## amorphous In-Ga-Zn oxide (In:Ga:Zn = 3:1:2), O atom (bonded to 3 In at 2.04 to 2.08 Å), defect-free, quenched sample 3
r2SCAN results
remark: such values missed their lab check; a learned potential made the glass
quadrupole coupling C_Q of ¹⁷O: 4.14 MHz
field-gradient asymmetry η: 0.60

## palladium monosilicide (space group #62), exchange of a host Pd atom with a neighboring Pd vacancy, d = 2.91 Å, Δ(x, y, z) = (-0.01, -0.5, -0.38) in fractional coordinates
PBEsol + a wind-force scattering model results
remark: the same calculation in r2SCAN missed its lab check; its sign is often wrong in transition metals
electron-wind coefficient K, the wind's effective charge times the resistivity (negative if pushed along the electron flow) (current along the jump): -257 μΩ cm